According to r2SCAN, a Ta interstitial defect in β-silicon nitride [P6_3/m] (remark: the spin is unsure; a lower state may be missing) has a local moment on the Ta atom (charge +4, in its PAW sphere) of 0.67 μB, a local moment on the Ta atom (charge +3, in its PAW sphere) of 1.41 μB, a local moment on the Ta atom (charge +2, in its PAW sphere) of 1.89 μB, a local moment on the Ta atom (charge +1, in its PAW sphere) of 1.19 μB and a local moment on the Ta atom (charge 0, in its PAW sphere) of 0.55 μB.
According to r2SCAN, Ta at the Mg position in rutile magnesium fluoride [P4_2/mnm] (remark: the spin is unsure) has a local moment on the Ta atom (charge 0, in its PAW sphere) of 2.11 μB.
At the r2SCAN+rVV10 level, a Ta interstitial defect in 2H-molybdenum disulfide [P6_3/mmc] (remark: the spin is unsure; a lower state may be missing; this charge state isn't settled) shows a local moment on the Ta atom (charge 0, in its PAW sphere) of 0.20 μB.
At the r2SCAN level, Ta on Hf's site in HfO2 [Pca21] (remark: the spin is unsure) shows a local moment on the Ta atom (charge -1, in its PAW sphere) of 1.25 μB.